r²SCAN+rVV10 run on clean (111) surface of rhodium, etch step XeF2(g) → F (on 3 Rh) + XeF (on 1 Rh) (XeF2 breaking its Xe-F bond), 0.99 nm² cell (remark: not checked against measurements; no saddle was found; r2SCAN+rVV10's magnetism here may be an artefact) finished: activation energy referenced to the starting configuration of the path = 0.00 eV
transition-state theory on rev-vdW-DF2//r²SCAN+rVV10 run on OH-covered Cu2O(100) (5.6 bridging OH per nm²), a model for native Cu oxide, reaction O-H* + Ru(PhEt)(Et-chd) → O-Ru(PhEt)(Et-chd·H)* (Ru(PhEt)(Et-chd) = (1-ethyl-1,4-cyclohexadiene)(ethylbenzene)ruthenium), 1.43 nm² cell, gas at 10 Pa (remark: this method missed its lab check on sticking probabilities; a lower path may exist) finished: log10 of the reverse rate constant in s⁻¹ at 250 °C = 6.2
r2SCAN run on Os2Al3 in I4/mmm, interstitial Os (remark: not checked against measurements; its lowest form is Os on Al's site plus Al interstitial; uses lower magnetic states in which it wasn't relaxed) finished: effective E_f of the defect in stoichiometric material at 300 °C = 6.70 eV, pairing energy (isolated defects minus complex) for Os on Al's site and Al interstitial = -0.11 eV
r²SCAN with semicore states run on amorphous InGaZnO4 generated with a cooling rate of 3 K/ps, Zn atom (bonded to 4 O at 1.94 to 2.01 Å), defect-free, quenched sample 3 (remark: such values missed their lab check; a learned potential made the glass) finished: nuclear quadrupole coupling constant C_Q of ⁶⁷Zn = 15.4 MHz
rev-vdW-DF2//r²SCAN+rVV10 run on clean copper (111) surface, reaction EtSH → SH* + C2H5* (EtSH = ethanethiol), 0.88 nm² cell (remark: not checked against measurements) finished: reaction energy with the products still adsorbed, referenced to the separated reactants = -0.64 eV
rev-vdW-DF2 run on B in place of one Ni atom in the top plane of the ferromagnetic Ni(100) surface finished: h_B above the clean-surface top atomic plane = -0.49 Å, B off-centering distance = 0.49 Å, distance from the boron atom to its nearest nickel neighbor = 2.07 Å, Bader net atomic charge Q(B) = -0.09 e, change in the slab's magnetic moment = -2.4 μB, maximum displacement of the host atoms = 0.49 Å
r²SCAN+rVV10 run on clean ruthenium (0001) surface, inhibitor layer of isopropanol (bound by iPrOH → C3H7O* + ½ H2), 1.57 nm² cell, 0.6 molecules per nm² finished: work function = 4.63 eV
transition-state theory on rev-vdW-DF2//r²SCAN+rVV10 run on bare cubic TaN(100), distorted, reaction Ru(dmpd)2 → C14H21Ru* + H* (by C-H scission, on the surface's metal atoms; Ru(dmpd)2 = bis(2,4-dimethylpentadienyl)ruthenium), 1.54 nm² cell, gas at 10 Pa (remark: this method missed its lab check on sticking probabilities; its electronic state is in doubt; other bonds change too; the ideal slab's distortion is peculiar to this cell) finished: log10 of the reverse rate constant in s⁻¹ at 250 °C = 5.0, log10 of the reactive sticking probability at 250 °C = 0.0
scalar-relativistic CCSD(T) run on pair of neutral He and Fe atoms in vacuum, lowest electronic state found, relative to the separate atoms (remark: not checked against measurements) finished: interaction potential at an internuclear distance of 1.2 Å = 4.556 eV, interaction potential at an internuclear distance of 1.3 Å = 3.359 eV, interaction potential at an internuclear distance of 1.4 Å = 2.538 eV, interaction potential at an internuclear distance of 1.5 Å = 1.924 eV, interaction potential at an internuclear distance of 1.6 Å = 1.517 eV, interaction potential at an internuclear distance of 1.8 Å = 1.008 eV
a collision-limit estimate on ωB97M-V//PBE0-D3(BJ) run on gas-phase reaction Zr(NH2)(OMe)3 → Zr(OMe)3 + NH2 (remark: not checked against measurements) finished: upper limit of log10 k∞ (k∞ in s⁻¹) at 200 °C = -26.6, upper limit of log10 k∞ (k∞ in s⁻¹) at 300 °C = -18.7, upper limit of log10 k∞ (k∞ in s⁻¹) at 400 °C = -13.2
r²SCAN + T-matrix and Boltzmann transport run on wurtzite BeO, P-for-O substitution, charge -1, no free-carrier scattering, 1e20 defects/cm³ (remark: this method missed its lab check on dopants that give free carriers; the change in the bonds probably reaches beyond the atoms calculated) finished: average phonon-defect relaxation rate 1/τ at 3 THz, mass mismatch only = 0.15 ns⁻¹, average phonon-defect relaxation rate 1/τ at 4 THz, mass mismatch only = 0.51 ns⁻¹, average phonon-defect relaxation rate 1/τ at 6 THz, mass mismatch only = 3.7 ns⁻¹, average phonon-defect relaxation rate 1/τ at 8 THz, mass mismatch only = 21 ns⁻¹, average phonon-defect relaxation rate 1/τ at 12 THz, mass mismatch only = 40 ns⁻¹, average phonon-defect relaxation rate 1/τ at 16 THz, mass mismatch only = 45 ns⁻¹
rev-vdW-DF2//r²SCAN+rVV10 run on clean Si(001)-2×1 with one C atom at the nearest top-layer site of the same type, not bonded to the site, reaction SiH2Cl2(g) → SiHCl2* + H* (dissociative adsorption) at the two atoms of one dimer (bare Si and bare Si), 2.36 nm² cell (remark: r2SCAN+rVV10 missed its lab check on barriers) finished: activation energy from the adsorbed state = 0.29 eV, transition-state energy relative to the separated reactants = -0.18 eV, reverse activation energy = 2.10 eV, E_a,overall (largest energy increase from any state to a later one) = 0.29 eV
rev-vdW-DF2 run on copper incorporated at one Si lattice site 4.5 Å beneath the IrSi(011) surface (Si-terminated), axes b < a < c (remark: this method missed its lab check on pure metals) finished: Cu_Si defect formation energy with chemical potentials from solid Cu and solid Si = 2.54 eV
PBEsol + Landauer transport run on bcc Mo(110) / 4 atomic planes of CsCl-type RuAl(110) / bcc Mo(110) junction, listed from the bottom up, matched at 4:2:4 surface cells, strained by up to 2.8%, close-packed rows parallel (remark: the same calculation in r2SCAN missed its lab check on sharp joins of pure metals; an idealized interface) finished: area-specific resistance = 5.09 fΩ m², 1 − T̄ (T̄ = mean electron transmission probability) = 86.6 %, ballistic Landauer conductance per unit area = 0.1701 ×10¹⁵ S/m²
ωB97X-D3(BJ) run on gaseous RuH(CO)3, name: tricarbonylhydridoruthenium finished: distance between the ruthenium and hydrogen atoms = 1.658 Å, center-to-ligand Ru-C separation = 1.952 Å, smallest C–Ru–C valence angle = 98 degrees, maximum bond angle θ(C-Ru-C) = 164 degrees, smallest carbon–ruthenium–hydrogen angle = 82 degrees, ∠(C–Ru–H)_max = 180 degrees
scalar-relativistic Hartree-Fock run on pair of neutral O and Ni atoms in vacuum, lowest electronic state found, relative to the separate atoms (remark: not checked against measurements) finished: interaction potential at an internuclear distance of 0.125 Å = 10769.3 eV, interaction potential at an internuclear distance of 0.15 Å = 7775.1 eV, interaction potential at an internuclear distance of 0.2 Å = 4400.0 eV, interaction potential at an internuclear distance of 0.25 Å = 2723.9 eV, interaction potential at an internuclear distance of 0.3 Å = 1814.1 eV, interaction potential at an internuclear distance of 0.35 Å = 1266.9 eV
rev-vdW-DF2 run on C-substituted C54-TiSi2(131) (one Ti site, 0.6 Å below the Si/Ti-terminated surface), axes a < b < c, C relaxes off the site (remark: metastable, as a structure with a displaced host atom lies lower) finished: h_C above the clean-surface top atomic plane = -0.97 Å, C off-centering distance = 1.33 Å, distance from the carbon atom to its nearest silicon neighbor = 1.88 Å, distance from the carbon atom to its nearest titanium neighbor = 2.21 Å, Bader net atomic charge Q(C) = -2.38 e, maximum displacement of the host atoms = 1.00 Å
RPBE//rev-vdW-DF2 run on HN(CH3)2 adsorbed on the Co/Si-terminated CoSi2(110) surface (remark: the same calculation in rev-vdW-DF2 missed its lab check) finished: ΔE_ads (negative for stable adsorption) = -0.51 eV, E_form (ref. CH4(g), NH3(g), H2(g)) = 1.68 eV
LDA run on wurtzite GaN with Gd on 8.33% of the cation sites, stress-free, one quasi-random Ga44Gd4N48 cell, uniform polarization reversal through the layered hexagonal structure (remark: the same calculation in r2SCAN+rVV10 missed its lab check; real films switch at far lower fields) finished: ideal coercive field from the steepest point of the switching energy profile, forward = 36.5 MV/cm, intrinsic switching field from the maximum slope of the energy path, backward = 36.4 MV/cm
r2SCAN run on RuAl in Pm-3m, unsupported (110) film with a thickness of 0.42 nm, made, 2 atomic layers, 300 K, current along [1-10] (remark: not checked against measurements) finished: ballistic conductance per unit width at E − E_F = -0.2 eV = 5.71 G₀/nm, ballistic conductance per unit width at E − E_F = -0.1 eV = 6.27 G₀/nm, ballistic conductance per unit width at E − E_F = +0.1 eV = 4.93 G₀/nm, ballistic conductance per unit width at E − E_F = +0.2 eV = 4.46 G₀/nm
r²SCAN+rVV10 run on Si2H6/anatase-TiO2(101), clean surface, coverage 0.86 per nm², intact (remark: not checked against measurements; at best metastable, as a reacted form is lower in r2SCAN+rVV10) finished: binding energy to the surface (negative if bound) = -0.58 eV
r²SCAN+rVV10 run on aminated monoclinic HfO2(001) surface carrying 3.8 μ-NH2 and 3.8 μ-OH groups per nm², etch step *Hf + *NH2 + HBr(g) → *Hf-Br + NH3(g) (HBr turning NH2 into NH3), 1.06 nm² cell (remark: not checked against measurements; a better way to the gas may need less; the surface is metastable, as it has a lower form) finished: E_des(product) = 1.24 eV
PBE0-D3(BJ)//ωB97X-D3(BJ) run on gas-phase dissociative ionization e⁻ + Zn(CH2SiMe3)Cl → Zn(CH2SiMe3)⁺ + Cl + 2 e⁻ (remark: not checked against measurements) finished: 0 K thermochemical limit for the reaction = 11.49 eV
non-spin-polarized r²SCAN+rVV10//rev-vdW-DF2 in VASP run on H-elimination step cyclo[CH2CH2CH2CH2CH2CH]* → cyclo[CH2CH2CH2CH2CHCH]* + H* on an Mo(321) slab (remark: the same calculation in rev-vdW-DF2 missed its lab check; these minima needn't be the lowest) finished: ΔE‡_fwd relative to the local minimum adjoining the TS on the reactant side = 0.123 eV, E_TS − E(local minimum just after the TS) = 0.237 eV
rev-vdW-DF2 run on α-cristobalite SiO2(101) with 4.9 single silanols per nm², band of the antisymmetric C-H stretch of CH2 bonded to two C (mixed with the antisymmetric C-H stretch of CH2 bonded to C and Si; one mode per cell) at the reacting site after the step O-H* + Si(nPr)Cl3 → O-Si(nPr)Cl2* + HCl, 1.6 nm² cell (remark: not checked against measurements; the product may have lower forms) finished: IR intensity per cell with the field normal to the surface = 0.9 km/mol
r²SCAN+rVV10//rev-vdW-DF2 run on Pd8Al21 in I4_1/a (remark: counts from a falsely ferromagnetic state of an element) finished: ΔE_f = -0.6 eV/atom
LC-ωPBE-D3(BJ)/SMD//B3LYP-D4 run on aqueous Ga-N scission with H2SO4 as the etching species (Ga(OH)2(H2O)-NHGa(OH)2(H2O) cluster for GaN), 3 further explicit waters, etchant at 1 mol/L, its parts already together, a path on which the metal first binds the new group (remark: this method missed its lab check; the vibrations don't confirm a saddle; includes the metal's uptake of water; the metal may hold too few waters; forms with a further bridge, which can be much lower, were left out) finished: first transition-state free energy with respect to infinitely separated reactants (gallium–oxygen bond formation and hydrogen transfer, 25 °C) = -32.3 kJ mol⁻¹
r2SCAN run on amorphous InGaZnO_x (In/Ga/Zn molar ratio 5/1/3), In atom (bonded to 6 O; 2.70 Å from the defect) at interstitial H (charge +1; as a hydroxyl; nearest metals Zn at 2.3 Å, In at 2.6 Å, In at 2.7 Å, In at 2.7 Å and Zn at 3.0 Å) (remark: not checked against measurements; a learned potential made the glass; without the cell's charged background, about 0.2 eV higher per unit of positive charge; with the core hole its sign may differ) finished: initial-state contribution to the In 1s binding energy shift from the average over In atoms in the defect-free film = -0.24 eV, initial-state contribution to the In 1s binding energy shift, referenced to the same atom with no defect present = 0.41 eV
ωB97M-V//ωB97X-D3(BJ) run on the gas-phase dissociation In(MeCp)Me⁻ (rearranged) → InMe + MeCp⁻ (remark: not checked against measurements) finished: energy of dissociation at 0 K = 1.23 eV
optB88-vdW//r²SCAN+rVV10 run on OH-terminated amorphous Al2O3 (7.2 OH nm⁻²), tricarbonyl(cycloheptatriene)molybdenum adsorbed on a full inhibitor layer of butylphosphonic acid (bound by BuPO3H2 + OH* → PC4H10O3* + H2O; 5.4 per nm²), 1.11 nm² cell (remark: not checked against measurements; one patch of a glass that a learned potential made; the reference layer relaxed to a lower form; the slab has a lower form) finished: adsorption energy of the intact molecule, negative when bound = -0.96 eV
HSE06 ΔSCF on r²SCAN geometries run on AlN, defect pair of H at an interstitial site and a C-for-N substitution, charge 0, atom: N with 4 Al at 1.87 to 1.89 Å, 3.2 Å from the defect (remark: such values missed their lab check) finished: N 1s binding energy shift with respect to the pristine bulk = -0.04 eV
r2SCAN run on Pd2As in Cmc2_1, r2SCAN structure, axes a < c < b finished: G/A (ballistic) across (111) = 0.296 ×10¹⁵ S/m²